Simulation summary

Calculations on the reaction Ir(cod)(Cp)* → Ir(cyclo[CCHCHCHCH])(cod)* + H* on Ir(111) precovered with 1.2 (Cp) per nm² (1.61 nm² cell, cod: 1,5-cyclooctadiene) with optB88-vdW//rev-vdW-DF2 (remark: the same calculation in rev-vdW-DF2 missed its lab check on clean surfaces' barriers) yield an Ea from the adsorbed reactant of 0.36 eV.

With r2SCAN+rVV10//rev-vdW-DF2, we obtain for the reaction Ru(C6H6)(tmm)* → Ru(CH2C(CH)CH2)(C6H6)* + H* on Ru(0001) precovered with 10.1 H per nm² (1.59 nm² cell, tmm: trimethylenemethane) (remark: the same calculation in rev-vdW-DF2 missed its lab check on clean surfaces' barriers; the search may have missed a lower arrangement of the layer) an Ea from the adsorbed reactant of 0.70 eV and a ΔEa,app (covered − clean), with gas-phase reference states of 0.27 eV.